compound & space group & case & theory & remark & result \\
\hline
Sr$_{5}$Ta$_{2}$Sb$_{2}$O$_{15}$ & P3m1 & - & r²SCAN0 & doubtful: it includes the strain energy of another functional's geometry & formation energy referenced to the P$\bar{3}$m1 phases of Sr$_{5}$Ta$_{4}$O$_{15}$ and Sr$_{5}$Sb$_{4}$O$_{15}$ -13.91 meV per atom \\
Y$_{3}$GaO (yttrium gallium oxide) & Cmcm & Si-on-Ga substitution (SiGa), substituted fraction x = 1/6 & DFT (r2SCAN) & - & substitution energy -0.18 eV \\
TiCr2 & Fd-3m & - & DFT (PBEsol) & - & electronic DOS in a window of about ±0.4 eV centered on the Fermi energy 0.651 states/eV per atom \\
MnFeS$_{2}$ (manganese iron sulfide) & P$\bar{4}$m2 & nanosheet, number of layers: 1 & rVV10 & doubtful & WF 5.02 eV \\
Mg2Co4AsP3 & Amm2 & - & DFT (r2SCAN) & - & enthalpy of formation -0.46 eV atom⁻¹ \\
dimagnesium silicate (Mg$_{2}$SiO$_{4}$) & P$\bar{3}$m1 & Bi-on-Mg substitution (BiMg) (site 2 of 2), substituted fraction x = 1/12 & DFT (LDA) & - & net spin magnetization integrated over the cell 1.001 μB; largest local magnetic moment (spin contribution) 0.330 μB \\
BeCdZnTe$_{3}$ (beryllium cadmium zinc telluride) & P3m1 & neutral Cd-on-Zn antisite defect (CdZn), simulation box of 24 atoms & hybrid DFT (HSE06) & - & computed largest energy gap near the Fermi level 2.140 eV; computed E$_{gap}$ (HOMO-LUMO) 2.140 eV \\
tantalum monophosphide (TaP) & I4$_{1}$md & Nb-on-Ta substitution (NbTa), x_Nb = 10% & BEEF-vdW & - & computed E$_{gap}$ (HOMO-LUMO) 0.000 eV \\